crystal  case  functional  remark  d(O–Co) of the new bond in the product [Å]
(0001) surface of wurtzite CoO bearing 5.7 bridging OH groups per square nanometre, representing cobalt native oxide  reaction C2H5O* + H2O → EtOH + OH* at a full inhibitor layer of ethanol (bound by EtOH + OH* → C2H5O* + H2O; 5.7 per nm²), cell footprint 1.40 nm²  r2SCAN+rVV10  the reference surface relaxed to a lower form  2.00